At the r²SCAN level, LiSr2AgSb2 in Pmmn, orthorhombic (remark: without LO-TO splitting) shows a highest phonon wavenumber at q = 0 (without LO–TO splitting) of 393 cm^-1.
According to r2SCAN+rVV10, BiPtNbO5 in Pm has a V/N of 14.6 Å³ per atom.
According to r2SCAN+rVV10, LaPtSi3 in I4mm, tetragonal has a ΔEf of -0.89 eV/atom.
At the r2SCAN, averaged at 300 K level, Li3MnCuAs2 in Pnma, orthorhombic shows an average hole effective mass of 0.29 m0.
According to r²SCAN, LiTi3Al4 in P4/mmm, tetragonal has a r2SCAN resistivity of a square wire of width 8 nm at 300 K of 26.4 μΩ cm.
At the r2SCAN+D4 level, ScSI in Pmmn, orthorhombic shows a smallest energy separation to the next band among states near the valence band maximum of 0.28 eV, an effective hole mass mh* along the direction of smallest mass of 0.23 m0, a maximum eigenvalue of the hole effective-mass tensor of 1.48 m0, a splitting between the top two valence bands at the VBM of 0.35 eV, an in-plane m*e,max/m*e,min of 5.8 and a lightest in-plane electron effective mass of 0.85 m0.
According to HSE06, IrAsTe in P2_13, cubic has a computed minimum direct band gap of 2.01 eV.
At the rev-vdW-DF2 level, LiBiTe2 in I4_1/amd, tetragonal shows a ΔEf of -0.49 eV/atom.
According to DD-RSH-CAM with spin-orbit coupling, Cd4N2Te in R3, rhombohedral has a computed DD-RSH-CAM minimum direct gap minus fundamental gap of 0.10 eV.
At the r²SCAN level, TaAlB4 in P6/mmm, hexagonal shows a V/N of 8.8 Å³ per atom.
At the PBE level, BaGaH5 in R32, rhombohedral shows a position of the strongest infrared absorption line of 717 cm^-1, an IR intensity of the strongest mode of 4549 km/mol per formula unit, a total IR intensity per unit volume of 148.62 km/mol per Å³, a ratio of strongest-line to total infrared intensity (I_max/I_tot) of 34 % and a highest Γ-point phonon frequency without LO–TO splitting of 1672 cm^-1.
At the r²SCAN level, Sr2Y2Cu5Si in R3m, rhombohedral shows a total magnetic moment per atom of 0.00 μB per atom.